Computed values

Task: estimate the r2SCAN meta-GGA result for B on Si's site next to a vacancy of Si in diamond cubic Si [Fd-3m] (charge 0, Cs symmetry, local vibrational mode: the highest of 2).
Answer: harmonic wavenumber ν̃ 695 cm⁻¹, harmonic mode frequency ω (64-site supercell, Brillouin zone sampled at one point) 687 cm⁻¹ and harmonic LVM frequency for ¹⁰B instead of ¹¹B at the defect B site 722 cm⁻¹

Task: estimate the r2SCAN+rVV10 result for a gain peak (mostly the O-H stretch of OH bonded to Hf; the higher in wavenumber of 2 such) in the infrared difference spectrum (after less before, reacting groups only, field normal to the surface, 20 cm-1 line width) of the step Hf-O-H* + SiCl4 → Hf-O-SiCl3* + HCl (earlier: HfCl4 binds at O-H and loses Cl as HCl, then H2O replaces the grafted group's Cl with OH, releasing HCl (three times)) on α-cristobalite SiO2(101) with 4.9 single silanols per nm² (1.6 nm² cell) (remark: such values missed their lab check in r2SCAN+rVV10; the product may have lower forms).
Answer: band position (harmonic approximation) 3862 cm⁻¹